compound; system; functional; remark; result
bare TiO2-terminated tetragonal SrTiO3(001); "etch step *OH + *OH → *O + H2O(g) (H2O forming from OH and a neighbouring OH; once the site has reacted with 2 HBr), 1.21 nm² surface cell"; RPBE//r2SCAN+rVV10; "not checked against measurements; other bonds change too; the initial surface may have a lower form"; reaction energy (to the separated products, at the best site found) 0.73 eV
amorphous SiO2 with 4.1 OH per nm²; "reaction O-[C4H12NSi]* + Hf(OiPr)4 → O-Hf(OiPr)3* + [C4H12NSi]OiPr (Hf(OiPr)4 = tetraisopropoxohafnium) at a full inhibitor layer of bis(dimethylamino)dimethylsilane (bound by SiMe2(NMe2)2 + H* → SiC4H12N* + C2H7N; 2.1 per nm²), less one molecule per cell,, 1.45 nm² cell"; HSE06-D3(BJ)//r2SCAN+rVV10; "not checked against measurements; one patch of a glass that a learned potential made; the reference layer relaxed to a lower form; the slab has a lower form"; "reaction energy (from the separated reactants to the adsorbed products) -0.92 eV; reaction energy (from the separated reactants to the separated products) 0.00 eV"
a-Ta2O5 slab with 4.7 surface OH per nm²; "reaction O-H* + Hf(NMe2)4 → O-Hf(NMe2)3* + HNMe2 (Hf(NMe2)4 = tetrakis(dimethylamido)hafnium) at a full inhibitor layer of aniline (bound by aniline + OH* → C6H6N* + H2O; 3.9 per nm²), less one molecule per cell,, 1.27 nm² supercell"; rev-vdW-DF2//r2SCAN+rVV10; "not checked against measurements; one patch of a glass that a learned potential made; the slab has a lower form"; "reaction energy (from the separated reactants to the adsorbed products) -1.48 eV; reaction energy (from the separated reactants to the separated products) -1.20 eV"
elementary step CH3CH(CH2)NC* + O* → CH3C(CH2)NC* + OH* on Ni(111); -; r2SCAN+rVV10//rev-vdW-DF2; not checked against measurements; reaction energy (each species adsorbed separately) -0.40 eV
reaction Mo((CH3)3CN)2(N(CH3)2)2* → Mo(CH3C(CH2)(CH3)N)((CH3)3CN)(N(CH3)2)2* + H* on Mo(110); -; RPBE//rev-vdW-DF2; this method puts whole depositions too far uphill; reaction energy (each species adsorbed separately) -0.03 eV
a-Al3O3N; reaction Al-O + H2O → Al-OH + H-O of one molecule with one Al-O bond, averaged over 3 representative bonds; r2SCAN on r2SCAN+rVV10 geometries; "the same calculation in r2SCAN+rVV10 missed its lab check on reaction energies; a learned potential made the glass; the search is unsure in glasses with a metal; many such bonds gave no path; at some sites the attacked bond doesn't fully break; at some sites it includes a lasting rearrangement of the glass"; reaction energy (from the free gas and the empty glass, negative if favourable) 1.03 eV
a-Si2N2O; reaction Si-N + H2O → Si-OH + H-N of one molecule with one Si-N bond, single typical site: bond length 1.75 Å, Si under attack with 4 N neighbors, departing N with 3 Si neighbors and angles to the bond of 90° and 151°; r2SCAN+rVV10; "this method missed its lab check on reaction energies; a learned potential made the glass"; reaction energy (from the free gas and the empty glass, negative if favourable) 0.77 eV
CH3C(CH2)OH* → CH3C(CH)OH* + H* on Ru/Si-terminated RuSi(110) with the CsCl structure; -; optB88-vdW//rev-vdW-DF2; not checked against measurements; reaction energy (each species adsorbed separately) 0.48 eV